Simulation summary

Sn3Ge5 (space group Pm, monoclinic), +1% (001) biaxial strain | GFN1-xTB (tight binding) | strain energy per atom: 1.460 meV/atom | mean in-plane stress σ∥ (positive = tensile): 0.852 GPa
Ta2AsP (space group Imm2), -1% biaxial strain in the (001) plane | PET-OMat-S (machine-learned potential) | strain energy per atom: 3.695 meV/atom | mean in-plane stress σ∥ (positive = tensile): -3.566 GPa
Si7C (space group Amm2, orthorhombic), (001) plane strained biaxially by -3.6%, remaining dimensions unchanged | Tersoff (force field) | strain energy per atom: 38.96 meV/atom | mean in-plane stress σ∥ (positive = tensile): -10.99 GPa
wurtzite InAs, (0001) plane strained biaxially by +3%, remaining dimensions unchanged | PBE | strain energy per atom: 17.16 meV/atom | mean in-plane stress σ∥ (positive = tensile): 3.125 GPa
CsCl-type MgSc, uniaxial [110] strain of +2% | PET-MAD-S 1.6 (machine-learned potential) | strain energy per atom: 2.338 meV/atom | σ (uniaxial, tension positive): 1.605 GPa
YSc4AlN6 (space group P4mm, tetragonal), (001) plane strained biaxially by +2%, remaining dimensions unchanged | PBEsol | strain energy per atom: 12.23 meV/atom | mean in-plane stress σ∥ (positive = tensile): 8.502 GPa
hexagonal-diamond Ge, uniaxial [11-20] strain of +3% | rev-vdW-DF2 | strain energy per atom: 6.797 meV/atom | σ (uniaxial, tension positive): 3.002 GPa
MgCdGa2Al2O8 (space group Imm2, orthorhombic), +2% [100] uniaxial strain, lateral dimensions fixed | CHGNet 0.3.0 (machine-learned potential) | strain energy per atom: 3.236 meV/atom | σ (uniaxial, tension positive): 4.638 GPa
α-SnO (space group P4/nmm, tetragonal), (001) plane strained biaxially by +3%, remaining dimensions unchanged | LDA | strain energy per atom: 17.13 meV/atom | mean in-plane stress σ∥ (positive = tensile): 5.234 GPa
K2ClBr (space group R-3m, rhombohedral), uniaxial [11-20] strain of +1.5% | SevenNet-l3i5+D3(BJ) (machine-learned potential) | strain energy per atom: 0.408 meV/atom | σ (uniaxial, tension positive): 0.265 GPa
cubic perovskite SrNbO3 (space group Pm-3m), -2.4% biaxial strain in the (001) plane | PBEsol (remark: doubtful) | strain energy per atom: 19.95 meV/atom
CaF2 (space group Fm-3m), -1.2% biaxial strain in the (001) plane | PET-OMat-S+D3(BJ) (machine-learned potential) | strain energy per atom: 2.240 meV/atom | mean in-plane stress σ∥ (positive = tensile): -2.219 GPa